WMo3SSe7, 2D sheet, in-plane εxx = εyy = +1% by WC -> electron effective mass 0.42 electron masses
Ga3B3As2Sb4 (Cm, #8) by PET-OMAD-S (machine-learned potential) -> bulk modulus 75 GPa
InScO3 (R-3c, #167) by DFT-PBEsol -> hole mass (harmonic mean over directions) 0.746 m_e
LaCoMnSi2 (I-4m2, #119) by SevenNet-0 (machine-learned potential) -> volume 16.7 Å³ per atom
15R-zinc sulphide (R3m, #160), uniaxial [1-100] strain of +0.5% by PBE+D3(BJ) -> energy relative to the unstrained cell 0.027 meV/atom, uniaxial stress, positive in tension 0.469 GPa
Hg3Ni3B4O12 (R3, #146) by PBE+U -> magnetic moment 0.09 μB per atom
tetragonal NaNbO3 (P4/mbm) by WC -> computed band gap 1.60 eV; vs measured: NaNbO3 (Pbcm): band gap 3.48 eV
rock-salt NaCl (Fm-3m) by PBEsol+D3 -> computed smallest direct gap 4.993 eV; vs measured: band gap 8.72 eV (from Wannier series limit, n=1 and 2 lines, optical exciton series)